Calculated properties

Task: estimate the transition-state theory on HSE06-D3(BJ)//r²SCAN+rVV10 result for the ligand transfer O* + GeF4 → O-GeF3* + F*, which hands F to a top Si atom (originally bonded to 4 O) on amorphous SiO2 containing 1.4 free OH per nm² (surface area of 1.45 nm² per cell) (remark: not checked against measurements; a higher saddle may lie on the way; one patch of a glass that a learned potential made; the saddle covers only a later part of the step; the site is in a strained three-membered ring; the surface is metastable, as it has a lower form).
Answer: common logarithm of the reaction frequency per free site in s⁻¹ at 150 °C, gas supplied at 1 Torr -0.8, common logarithm of the reaction frequency per free site in s⁻¹ at 250 °C, gas supplied at 1 Torr -0.5, common logarithm of the reaction frequency per free site in s⁻¹ at 350 °C, gas supplied at 1 Torr -0.3, base-10 logarithm of the forward rate constant in s⁻¹ at 150 °C, with the adsorbed state as the initial state 5.8, base-10 logarithm of the forward rate constant in s⁻¹ at 250 °C, with the adsorbed state as the initial state 7.0 and base-10 logarithm of the forward rate constant in s⁻¹ at 350 °C, with the adsorbed state as the initial state 7.9

Q: What does transition-state theory on ωB97M-V//r²SCAN+rVV10 with a CCSD(T) cluster correction give for the reaction AsH3(g) + Cl* → AsH2* + HCl(g) (exchange with a surface group; the two bonds swap partners) at a surface Ge atom on chlorine-passivated germanium (110) surface (A = 1.36 nm² per surface cell) (remark: not checked against measurements; includes the strain of a crowded layer)?
A: The log10 of the number of barrier crossings per second per free site from the gas at 1 Torr, 300 °C is -16.4, the log10 of the number of barrier crossings per second per free site from the gas at 1 Torr, 400 °C is -13.6, the log10 of the number of barrier crossings per second per free site from the gas at 1 Torr, 500 °C is -11.6, the base-10 logarithm of the rate constant (s⁻¹) at 300 °C, with the adsorbed state as the initial state is -8.7 and the base-10 logarithm of the rate constant (s⁻¹) at 400 °C, with the adsorbed state as the initial state is -5.9.

Task: estimate the transition-state theory on HSE06-D3(BJ)//r²SCAN+rVV10 with a CCSD(T) cluster correction result for the etch step (*Si)3Si(OCH3) + H2O(g) → (*Si)2Si(OCH3)(OH) + *SiH (H2O breaking the Si-Si back bond) on Si(111) surface with each topmost Si atom bonded to one H atom (simulation cell of 1.15 nm²) (remark: r2SCAN+rVV10 missed its lab check on barriers).
Answer: decadic logarithm of the barrier-crossing frequency per vacant site in s⁻¹ from the gas at 1 Torr and 25 °C -28.8, decadic logarithm of the barrier-crossing frequency per vacant site in s⁻¹ from the gas at 1 Torr and 250 °C -15.4, decadic logarithm of the barrier-crossing frequency per vacant site in s⁻¹ from the gas at 1 Torr and 600 °C -8.1, log10 of the forward rate constant (s⁻¹) at 25 °C, starting from the adsorbed reactant -23.1 and log10 of the forward rate constant (s⁻¹) at 250 °C, starting from the adsorbed reactant -8.5